First-principles data

* 4H-silicon carbide (P6₃mc), nitrogen at the carbon position neighboring a silicon vacancy, 4H phase, S = 3/2 center at the C h site and Si k site, net charge 0 e, local symmetry close to Cs: PBEsol on HSE06 geometries (remark: a state with opposed spins is lower; not HSE06's ground state) net spin on all the C atoms 2.68 electrons, net spin on all the N atoms 0.07 electrons, net spin on all the Si atoms 0.24 electrons